According to ωB97M-V/SMD//B3LYP-D4, HF-mediated Ge–Si bond scission in the SiGe model cluster Ge(OH)2F-SiH3 in water (with 3 extra explicit water molecules and 1 M etchant, via a direct route with no adduct, other than the lowest route identified) (remark: this method missed its lab check; ωB97M-V's barriers for Ge and SiGe are far above those from measured etch rates) has a Gibbs energy barrier at 25 °C (largest rise from the reactants or any minimum reached first) of 197.3 kJ/mol.
At the r2SCAN with semicore states level, an O atom (bonded to 3 In and 1 Zn at 1.94 to 2.23 Å) in amorphous In-Ga-Zn-O (In:Ga:Zn = 3:2:1) (defect-free, melt-quenched sample 1) (remark: such values missed their lab check; a learned potential made the glass) shows a quadrupole coupling C_Q of ¹⁷O of 3.16 MHz.
According to B3LYP-D4/C-PCM, the second transition state in the aqueous cleavage of the Si-O bond of SiF3-OPO(OH)2 (a cluster model of phosphosilicate glass) by acid hydrolysis with H3O⁺ (3 further explicit waters, etchant at 1 mol/L, associative path; at this point: 2 H transfers) has a Si-O distance (bond to the leaving group) of 1.744 Å and a magnitude of the imaginary frequency of 259 cm-1.
According to ωB97M-V//ωB97X-D3(BJ), the gas-phase reaction CH3C(O)OH + SiH(OSiH3)3 → H2 + Si(OSiH3)3(OC(O)(CH3)) (second reactant: a molecular model of a hydride; surface modeled: silica) has a Eckart tunneling factor at the highest transition state (100 °C) of 1.2, a Eckart tunneling factor at the highest transition state (200 °C) of 1.1, a Eckart tunneling factor at the highest transition state (300 °C) of 1.1 and a Eckart tunneling factor at the highest transition state (400 °C) of 1.